Formula	System	Functional	Remark	Result
hydroxylated α-Al2O3(0001), with 15.3 bridging OH per nm²	C atom (in a molecule with no bond to the surface; bonded to 3 H and C; one of 12 alike) of intact adsorbed Hf(OtBu)4, coverage 0.73 per nm²	r2SCAN ΔSCF on r2SCAN+rVV10 geometries	not checked against measurements	core-level C 1s binding-energy shift (relative to C bonded to 3 H and C in gaseous Hf(OtBu)4) -0.81 eV; initial-state part of the C 1s shift (relative to C bonded to 3 H and C in gaseous Hf(OtBu)4) 0.02 eV; final-state (screening) part of the C 1s shift (relative to C bonded to 3 H and C in gaseous Hf(OtBu)4) -0.83 eV
NH2/NH-terminated β-Si3N4(0001) with 6.0 NH2 nm⁻² and 6.0 NH nm⁻²	C atom (in a molecule with no bond to the surface; bonded to 3 H and C; one of 3 alike) of intact adsorbed dicobalt hexacarbonyl tert-butylacetylene, coverage 0.67 per nm²	PBEsol ΔSCF on r2SCAN+rVV10 geometries	not checked against measurements	core-level C 1s binding-energy shift (relative to C bonded to 3 H and C in gaseous CCTBA) -0.98 eV
hydroxylated β-Ga2O3(010) (5.8 terminal OH/nm², 5.8 bridging OH/nm²)	C atom (in CH3O3S; bonded to 3 H and S) of the adsorbed product of the step OH* + MeSO3H → O3SMe* + H2O, coverage 0.73 per nm²	r2SCAN ΔSCF on r2SCAN+rVV10 geometries	not checked against measurements; the product may have lower forms	chemical shift ΔEb of the C 1s core level relative to C with 3 H and one S as bonded neighbours in an isolated CH3SO3H molecule -1.44 eV; initial-state part of the C 1s shift (relative to C bonded to 3 H and S in gaseous MeSO3H) -0.40 eV; final-state (screening) part of the C 1s shift (relative to C bonded to 3 H and S in gaseous MeSO3H) -1.04 eV
clean (100) surface of TiN	C atom (bonded to H and 2 C; one of 5 alike) of intact adsorbed aniline, coverage 0.86 per nm²	PBEsol ΔSCF on r2SCAN+rVV10 geometries	not checked against measurements	core-level C 1s binding-energy shift (relative to C bonded to H and 2 C in gaseous aniline, a mean over 5 such atoms, after adding the adsorbate-free surface's work function) -1.91 eV
hydroxylated (001) face of anatase-phase TiO2 bearing 4.7 terminal OH groups per square nanometer	C atom (in C6H18N3O3Ti; bonded to 2 H, N and O) of the adsorbed product of the step O-Ti(NMe2)3* + O3 → O-Ti(NMe2)2(NMeCH2-OOOH)* (earlier: Ti(NMe2)4 binds at O-H and loses NMe2 as HNMe2), coverage 0.78 per nm²	r2SCAN ΔSCF on r2SCAN+rVV10 geometries	not checked against measurements; the real surface's full reconstruction is left out; the product may have lower forms	carbon 1s core-level binding-energy shift relative to C bonded to 3 H and N in gaseous Ti[N(CH3)2]4, mean of 8 atoms of this kind 1.25 eV; initial-state part of the C 1s shift (relative to C bonded to 3 H and N in gaseous Ti(NMe2)4, a mean over 8 such atoms) 2.57 eV; final-state (screening) part of the C 1s shift (relative to C bonded to 3 H and N in gaseous Ti(NMe2)4, a mean over 8 such atoms) -1.32 eV
clean Mo(110)	C atom (bonded to H and 2 C, and to 2 Mo of the surface; one of 3 alike) of intact adsorbed HfCp(NMe2)3, coverage 0.89 per nm²	r2SCAN ΔSCF on r2SCAN+rVV10 geometries	not checked against measurements; partly dissociated, with a bond stretched by over 18%	core-level C 1s binding-energy shift (relative to C bonded to H, 2 C and Hf in gaseous HfCp(NMe2)3, after adding the adsorbate-free surface's work function) -1.19 eV; initial-state part of the C 1s shift (relative to C bonded to H, 2 C and Hf in gaseous HfCp(NMe2)3, after adding the adsorbate-free surface's work function) 1.47 eV; final-state (screening) part of the C 1s shift (relative to C bonded to H, 2 C and Hf in gaseous HfCp(NMe2)3, after adding the adsorbate-free surface's work function) -2.66 eV
hydroxylated (0001) slab of wurtzite ZnO (bridging OH: 5.6 nm⁻²)	C atom (in C6H16NSi; bonded to H, N and 2 C; one of 2 alike) of reacted SiH3(NiPr2) (split into C6H16NSi (on O) and H (on Zn)), coverage 0.92 per nm²	PBEsol ΔSCF on r2SCAN+rVV10 geometries	not checked against measurements; the slab has an unscreened polarization field; other products may be lower	core-level C 1s binding-energy shift (relative to C bonded to H, N and 2 C in gaseous SiH3(NiPr2)) -1.94 eV
a-HfO2 (6.7 OH/nm²)	C atom (in C12H29N3Ta; bonded to N and 3 C) of the adsorbed product of the step O-H* + Ta(NtBu)(NEt2)3 → O-Ta(NtBu)(NEt2)2* + HNEt2, coverage 0.84 per nm²	PBEsol ΔSCF on r2SCAN+rVV10 geometries	not checked against measurements; one small patch, and a learned potential made the glass; the product may have lower forms	core-level C 1s binding-energy shift (relative to C bonded to N and 3 C in gaseous Ta(NtBu)(NEt2)3) -0.82 eV
clean Pt(111)	C atom (in C6H18N3Si; bonded to 3 H and N; C-N 1.45 Å) of reacted SiH(NMe2)3 (split into C6H18N3Si (on Pt) and H (on Pt)), coverage 0.94 per nm²	r2SCAN ΔSCF on r2SCAN+rVV10 geometries	not checked against measurements; other products may be lower; the hole is probably overscreened in this small cell	C 1s CLS (ref.: C bonded to 3 H and N in SiH(NMe2)3 gas, WF of adsorbate-free surface added) 0.04 eV; final-state (screening) part of the C 1s shift (relative to C bonded to 3 H and N in gaseous SiH(NMe2)3, after adding the adsorbate-free surface's work function) -1.69 eV
SiO2 on 4H-SiC(1-100)	C atom (bonded to 4 Si at 1.84 to 1.92 Å; 3.1 Å from the defect's centre; 1.9 Å into the 4H-SiC from the interface) at a C vacancy (charge +2; 3.7 Å into the 4H-SiC from the interface) in a stack	PBEsol ΔSCF on HSE06 geometries	atoms' shifts narrowly missed their lab check; one small model of the interface	C 1s core-level shift relative to the mean binding energy inside defect-free 4H-SiC 1.12 eV; C 1s binding energy shift due to initial-state effects, relative to the line averaged over the 4H-SiC interior before the defect is introduced 1.19 eV; core-hole relaxation contribution to the C 1s chemical shift vs. the defect-free 4H-SiC interior average -0.07 eV
bare Ag(111)	C atom (in C2H5; bonded to 3 H and C) of the adsorbed product of the step ZnEt2 → ZnEt* + Et*, coverage 0.87 per nm²	RPBE ΔSCF on r2SCAN+rVV10 geometries	not checked against measurements; the product may have lower forms	C 1s CLS (reference: C bonded to 3 H and C in gas-phase Et2Zn, work function φ of the adsorbate-free surface added) -1.90 eV
clean (100) surface of MgO	C atom (bonded to 3 H and N; one of 8 alike) of intact adsorbed Zr(NMe2)4, coverage 0.71 per nm²	HSE06 ΔSCF on r2SCAN+rVV10 geometries	not checked against measurements	ΔBE C 1s vs. isolated Zr(NMe2)4 molecule (C bonded to 3 H and N, 8-atom average) -0.85 eV